transition-state theory on optB88-vdW//r2SCAN+rVV10 gives the reaction Si-H* + SiMe3(NMe2) → Si-SiMe3* + HNMe2 (SiMe3(NMe2) = (dimethylamino)trimethylsilane) on β-Si3N4(0001) with a mixed termination of Si-H at 6.0 nm⁻² and NH at 6.0 nm⁻² (1.50 nm² surface unit cell, gas-phase pressure of 10 Pa) (remark: r2SCAN+rVV10 missed its lab check on sticking probabilities; with estimated vibrations) a log10[k(250 °C)/s⁻¹] for the adsorbed precursor state reacting of -14.3. r2SCAN+rVV10 gives polar orthorhombic (Pca21) Hf0.5Zr0.5O2 with Yb on 6.25% of the cation sites and compensating vacancies on 1.56% of the O sites (stress-free, one quasi-random Hf15Zr15Yb2O63 cell, uniform polarization reversal with oxygen crossing the cation planes, through Pbcm) an anion switching displacement relative to the cations (mean) of 0.704 angstrom and a path-averaged effective charge of an anion of -2.02 e. ωB97M-V/SMD//B3LYP-D4 with 12 explicit outer waters gives [Cu(CH2N5)(H2O)] in water (linear, singlet, ligand bound by 1 ring N; ligand, in any protonation state: 5-aminotetrazolate) a net intrinsic atomic orbital charge of the outer-sphere water molecules of -0.08 e. r2SCAN+rVV10 gives a full inhibitor layer of aniline (bound by aniline → C6H6N* + H*) on clean NiSi(010) (Pnma setting, b the shortest axis) (surface cell area 1.13 nm², 2.7 molecules nm⁻²) (remark: the slab has a lower form) a largest opening diameter after removal of the most weakly bound molecule of 4.8 angstrom, a fractional coverage based on van der Waals radii of 0.80, a maximum gap diameter, d_max of 3.3 angstrom and an average adsorbate height above the surface (to the top atom of each molecule) of 5.5 angstrom. ωB97M-V//ωB97X-D3(BJ) gives free-electron capture by gas-phase S2Cl2 with loss of neutral SCl to form SCl⁻ (parent molecule: disulfur dichloride) (remark: not checked against measurements) a thermochemical threshold at 0 K of 0.15 eV. r2SCAN+rVV10 predicts that a free-standing (0001) film of 4 cation layers cut from hexagonal (P-3m1) La2O3 (indexed on a 3.9 × 3.9 × 6.1 Å cell, at +2% biaxial strain, bare) (remark: not checked against measurements) has an average Bader charge on the cations of cation plane 1, counting inwards from the surface (mean of the two sides) of 2.09 e and an average Bader charge on the cations of cation plane 2, counting inwards from the surface (mean of the two sides) of 2.08 e. B2GP-PLYP-D3(BJ)//ωB97X-D3(BJ) gives the gas-phase dipolar dissociation e⁻ + Pd(OAc) → Pd⁺ + OAc⁻ + e⁻ (remark: not checked against measurements) a thermochemical threshold at 0 K of 7.93 eV. r2SCAN+rVV10//rev-vdW-DF2 predicts that the reaction Ru(chd)(CO)* → Ru(CO)* + chd* on Ru(10-11) (chd: 1,3-cyclohexadiene) (remark: the same calculation in rev-vdW-DF2 missed its lab check; close to its periodic image, so may depend on the cell's size; the barrier may be too low, as DFT didn't follow the whole path; DFT didn't follow the whole path) has an energy barrier for the surface reaction from the adsorbed initial state of 1.43 eV. r²SCAN gives an In atom (bonded to 5 O; 3.00 Å from the defect) at interstitial H (charge -1; as H on metal; nearest metals In at 1.8 Å, Zn at 1.8 Å, In at 3.0 Å, Zn at 3.1 Å and Zn at 3.2 Å) in a-In–Ga–Zn–O with cation ratio In:Ga:Zn = 2:1:2 (remark: such values missed their lab check, which had only other elements; a learned potential made the glass; usually not the lowest form at this charge) a nuclear quadrupole interaction constant C_Q(¹¹⁵In) of -181 MHz and an EFG asymmetry parameter η of 0.78. B2GP-PLYP-D3(BJ)//ωB97X-D3(BJ) gives LaCl⁻ formation by electron attachment to gas-phase LaCl2 with loss of a neutral chlorine atom (remark: not checked against measurements; spin-contaminated) a thermochemical threshold at 0 K of 4.35 eV. LAK + Boltzmann transport with a constant mean free path gives tetragonal CuYSb2 (P4/nmm) (r²SCAN geometry) (remark: not checked against measurements) a [ρ(B) − ρ(0)]/ρ(0) (orbital, B ⊥ J, mean of three axes, Bλ = 100 T nm) of 2.3 %, a [ρ(B) − ρ(0)]/ρ(0) (orbital, B ⊥ J, mean of three axes, Bλ = 1000 T nm) of 62 %, an orbital contribution to the longitudinal magnetoresistance at Bλ = 100 T nm, averaged over x, y and z of 1.6 % and an orbital contribution to the longitudinal magnetoresistance at Bλ = 1000 T nm, averaged over x, y and z of 28 %. ωB97X-D3(BJ) gives gaseous MnMe(CO)3⁻ (doublet, anion of: tricarbonyl(methyl)manganese) a zero-point energy correction of 1.592 eV. r²SCAN gives an O atom (bonded to 2 In, 1 Ga and 1 Zn; 3.75 Å from the defect) at interstitial H (charge -1; as a hydroxyl; nearest metals In at 2.3 Å, Ga at 2.5 Å, In at 2.5 Å, Ga at 2.8 Å and Zn at 3.0 Å) in a-InGaZnO4 (cooling rate 3 K/ps) (remark: not checked against measurements; a learned potential made the glass; metals trap two of the electrons, and in HSE06 such forms are almost never as stable as charge +1; without the cell's charged background, about 0.2 eV higher per unit of positive charge; with the core hole its sign may differ) an initial-state O 1s core-level binding energy shift relative to the O average in the defect-free film of -0.19 eV and an initial-state O 1s core-level shift (CLS) from the same atom's binding energy in the pristine structure of 0.37 eV. RPBE//rev-vdW-DF2 predicts that the reaction Ti(C6H6)2* → Ti(C6H6)* + C6H6* on Al-terminated γ-TiAl(110) (remark: may include the slab's own magnetism; the saddle is mainly another motion than the bond's breaking; the reactant is unbound in this method, so this means little) has an energy barrier for the surface reaction from the adsorbed initial state of 1.28 eV. RPBE on rescaled rev-vdW-DF2 geometries predicts that Al-doped Pd(100) (one substitutional dopant, site 3.9 Å below the surface) (remark: the same calculation in rev-vdW-DF2 missed its lab check on pure metals) has an Al-for-Pd substitution energy vs. solid aluminum and palladium of -2.77 eV. r²SCAN predicts that Σ3 (77-5)/(-1 -1 11)[1-10] asymmetric tilt grain boundary in fcc Au (remark: not checked against measurements) has a work of separation from the relaxed surface energies of the pristine crystal of 1.68 J m-2 and a work of separation of the perfect crystal along the grain boundary planes of 1.96 J m-2. optB88-vdW//rev-vdW-DF2 gives Mo(C2H5)Br3(ads) → Mo(C2H4)Br3(ads) + H(ads) on the Mo(110) surface (remark: the same calculation in rev-vdW-DF2 missed its lab check) an energy barrier for the surface reaction from the adsorbed initial state of 0.68 eV. HSE06 (partly with r2SCAN force constants) + T-matrix and Boltzmann transport gives an oxygen interstitial in AlN (isotropic average, with 1e20 neutral defects per cm³) (remark: the same calculation in r2SCAN missed its lab check) a κL (300 K, massless defect, IFC perturbation only) of 215 W m⁻¹ K⁻¹. HSE06 band edges on the r2SCAN+rVV10 line-up predicts that a short-circuited VN(111)/Al0.67Sc0.33N(0001)/VN(111) capacitor with a wurtzite film and V-terminated electrodes (8 cation planes in the film, cation-ordered with zigzag chains of the minority species, lattice mismatch taken up by straining the rock-salt VN, sharp-interface monodomain model) (remark: this method missed its lab check; an electrode reconstructed) has an n-type Schottky barrier with polarisation pointing away from the interface of 1.11 eV, an electron Schottky barrier height with polarization pointing toward the interface of 1.91 eV, a hole barrier height for polarization directed away from the interface of 3.12 eV and a hole barrier height for polarization directed toward the interface of 2.32 eV. HSE06 gives a nickel interstitial in orthorhombic GeAsSe (Pnna) (remark: a lower state may be missing; a further charge may be stable; a charge may not be stable; this method missed its lab check) an upper limit of the stable charge-state range of 2 e. HSE06 on r2SCAN geometries gives an In atom (neighbours O at 2.03, 2.12, 2.18 and 2.24 Å; H at 1.86 Å; nearest metal Zn at 2.83 Å; 1.86 Å from the defect) at an O vacancy holding one H (charge +1; as H on metal; the missing O was bonded to 4 In; nearest metals In at 1.9 Å, In at 2.2 Å, In at 2.5 Å, Zn at 2.9 Å and In at 2.9 Å) in amorphous In-Zn oxide (In:Zn = 1:2) (remark: such values missed their lab check, which had only other elements; a learned potential made the glass) a nuclear quadrupole interaction constant C_Q(¹¹⁵In) of -221 MHz and an EFG asymmetry parameter η of 0.61. ωB97M-V//ωB97X-D3(BJ) predicts that the gas-phase dissociative ionization e⁻ + Ta(NtBu)(NEtMe)3 → Ta(NtBu)(NEtMe)2 + NEtMe⁺ (rearranged) + 2 e⁻ (remark: not checked against measurements) has a thermochemical threshold at 0 K of 9.19 eV. r2SCAN on r2SCAN+rVV10 geometries predicts that intact adsorbed TiCl4 on uncovered (111) face of CoSi2 with a terminal silicon–cobalt–silicon trilayer (adsorption density 0.91 nm⁻²) (remark: at best metastable, as a reacted form is lower) has a work function after adsorption of 5.40 eV. ωB97M-V/SMD//B3LYP-D4 gives In–As bond cleavage in InCl2(H2O)-AsH2 (a cluster model of InAs) by HF in aqueous solution (3 additional explicit waters, etchant concentration 1 mol/L, via initial coordination of the entering group to the metal) (remark: this method missed its lab check; the metal has fewer neighbors than in many solids, so may react far more easily than its film; the metal may hold too few waters; ωB97M-V's barriers on metals are below measured ones) an in vacuo electronic energy contribution to the free energy of activation at 25 °C of 15.1 kJ/mol, a ΔΔG‡_solv (continuum model, 25 °C) of 4.5 kJ/mol, a ΔZPVE term in ΔG‡ (25 °C) of -3.1 kJ/mol, a thermal enthalpy component of the free energy barrier at 25 °C of 0.4 kJ/mol and a −TΔS contribution to ΔG‡ at 25 °C of 52.2 kJ/mol. B2GP-PLYP-D3(BJ)//ωB97X-D3(BJ) gives gaseous Mo(NtBu)Me⁻ (triplet, anion of: (tert-butylimido)(methyl)molybdenum) (remark: spin-contaminated) an electronic energy difference E(quintet) − E(triplet) of 0.43 eV. optB88-vdW//rev-vdW-DF2 predicts that Cu(hfac)(cod) adsorbed on Al-terminated θ-CuAl2(001) (cod: 1,5-cyclooctadiene, hfac: hexafluoroacetylacetonate) (remark: the same calculation in rev-vdW-DF2 missed its lab check on binding energies; a bond is so stretched that an adsorbate may be little more than its pieces; some starts fell apart, so it may be short-lived) has a harmonic Gibbs free energy of adsorption at 10 Pa and 200 °C of -1.94 eV, a harmonic Gibbs free energy of adsorption at 10 Pa and 300 °C of -1.62 eV and a harmonic Gibbs free energy of adsorption at 10 Pa and 400 °C of -1.31 eV. rev-vdW-DF2 gives adsorbed SiH2Cl2 on bare W(110) (molecular adsorption, coverage 0.88 nm⁻²) (remark: at best metastable, as a reacted form is lower in r2SCAN+rVV10) a shortest Si-W bond length between adsorbate and surface of 2.51 angstrom. scalar-relativistic CCSD(T) gives the Rh + Cd system (two neutral atoms in free space) (lowest state found, head-on (180° c.m. scattering), c.m. energies) (remark: not checked against measurements) a minimum interatomic separation R_min in a collision at 1 eV of 2.076 angstrom, a minimum interatomic separation R_min in a collision at 3 eV of 1.942 angstrom, a minimum interatomic separation R_min in a collision at 10 eV of 1.725 angstrom, a minimum interatomic separation R_min in a collision at 30 eV of 1.482 angstrom, a minimum interatomic separation R_min in a collision at 100 eV of 1.199 angstrom and a minimum interatomic separation R_min in a collision at 300 eV of 0.942 angstrom. optB88-vdW//rev-vdW-DF2 predicts that the reaction Al(CH3CH(CH2)CH3)3* + TiI4* → Al(CH3CH(CH2)CH3)3I* + TiI3* on Al-terminated Al3Ti(110) (remark: this method puts whole depositions too far uphill) has a ΔrE for separately adsorbed species of -0.07 eV. HSE06 ΔSCF predicts that an O atom (bonded to 3 Al at 1.79 to 1.80 Å; 5.2 Å into the amorphous Al2O3 from the interface) in a stack of amorphous-Al2O3/ZnO(11-20) stack (remark: atoms' shifts narrowly missed their lab check; one small model of the interface; includes this model's interface dipole) has an O 1s binding energy shift relative to the average inside the ZnO layer of 1.04 eV. rev-vdW-DF2 gives Ti(cyclo[CCHCHCHCHCH])(C6H6) adsorbed on Si-terminated C54-TiSi2(111) precovered with 15.4 Si per nm² (surface cell area 1.82 nm²) (remark: the surface itself rearranges; the layer rearranges into a lower form than its reference; the layer is metastable) a sum of net atomic Bader charges over the adsorbate of -0.01 e, a change in surface work function after adsorption of -1.26 eV and a top harmonic vibrational frequency of the adsorbed species of 3129 1/cm. r2SCAN-D4/SMD//B3LYP-D4 gives the Si–Br cleavage reaction of SiH3-Br with OH⁻ in water (direct reaction in 1 M etchant without forming an adduct, 3 extra explicit solvent waters) (remark: this method missed its lab check; the change with temperature is unreliable; rough, as its top isn't a saddle) a log10 of the reaction rate per bond in 1/s from the Eyring equation at 80 °C with 1 M etchant of 7.4.